First-principles data

Within r2SCAN+rVV10, orthorhombic Re3Te8Cl3 [P21212] is found to have a mean Bader charge (Re) of 0.27 e, a mean Bader charge (Te) of 0.11 e and a mean Bader charge (Cl) of -0.57 e.
Within DFT (r2SCAN), orthorhombic bismuth oxide (Bi2O3) [Pbcn] is found to have a mean Bader charge (Bi) of 1.86 e and a mean Bader charge (O) of -1.24 e.
Within DFT (r2SCAN), trigonal Ti4Sn2CN [P-3m1] is found to have a mean Bader charge (Ti) of 1.47 e, a mean Bader charge (Sn) of -0.90 e, a mean Bader charge (C) of -2.10 e and a mean Bader charge (N) of -1.96 e.
orthorhombic In3SbO7 [Cmcm] was studied in DFT (r2SCAN), where its mean Bader charge (In) equals 2.00 e, its mean Bader charge (Sb) equals 3.11 e and its mean Bader charge (O) equals -1.30 e.
tetragonal CaMgAu2Ga [I-4m2] was studied in DFT (r2SCAN), where its mean Bader charge (Ca) equals 1.46 e, its mean Bader charge (Mg) equals 1.56 e, its mean Bader charge (Au) equals -1.54 e and its mean Bader charge (Ga) equals 0.07 e.
orthorhombic yttrium oxyfluoride (YOF) [Pbca] was studied in DFT (r2SCAN), where its mean Bader charge (Y) equals 2.29 e, its mean Bader charge (O) equals -1.44 e and its mean Bader charge (F) equals -0.85 e.
Within DFT (r2SCAN), NiIrZn2 [P4/mmm] is found to have a mean Bader charge (Ni) of -0.06 e, a mean Bader charge (Ir) of -0.85 e and a mean Bader charge (Zn) of 0.45 e.
Within DFT (r2SCAN), tetragonal PdCuZn2 [P4/mmm] is found to have a mean Bader charge (Pd) of -0.58 e, a mean Bader charge (Cu) of -0.04 e and a mean Bader charge (Zn) of 0.31 e.